{"formula": "Mg2La3In", "sg": "P4/mmm", "xc": "MACE-MPA-0 (machine-learned potential)", "elastic modulus C44 [GPa]": 32.61, "ν_H": 0.291}
{"formula": "AuCu2 (110) surface", "sg": "I4/mmm", "case": "10.8 Å film", "xc": "WC", "electronic DOS in a window of about ±0.2 eV centered on the Fermi energy [states/eV per atom]": 0.323}
{"formula": "AgBC4P4", "sg": "P-43m", "xc": "PET-MAD-S 1.6 (machine-learned potential)", "highest Γ-point phonon frequency of the simulation cell [cm⁻¹]": 1535}
{"formula": "TiZnIn2", "sg": "P4/mmm", "case": "Cu substituting for Zn, 1 in 8", "xc": "DFT-HSE06", "electronic DOS in a window of about ±0.4 eV centered on the Fermi energy [states/eV per atom]": 0.277}
{"formula": "Nb4AlC2P (11-20) surface", "sg": "P-6m2", "case": "7.9 Å film", "xc": "BEEF-vdW", "remark": "doubtful: it includes the strain energy of another functional's geometry", "surface formation energy [J/m^2]": 2.58}
{"formula": "MoSi2C3", "sg": "P63mc", "case": "neutral C vacancy (next to 4 Si), 48-atom cell", "xc": "DFT-r2SCAN", "electronic DOS in a window of about ±0.4 eV centered on the Fermi energy [states/eV per atom]": 0.317}
{"formula": "Sr3TaGa2O9", "sg": "P-3m1", "case": "neutral Sr vacancy (site 1 of 2), 30-atom cell, from the pure elements", "xc": "r2SCAN+SOC", "energy of formation [eV]": 10.05}
{"formula": "CdZn4Se4Te (11-20) surface", "sg": "R3m", "case": "4.1 Å film", "xc": "HISS+SOC", "remark": "doubtful: it includes the strain energy of another functional's geometry", "surface formation energy [J/m^2]": 0.23}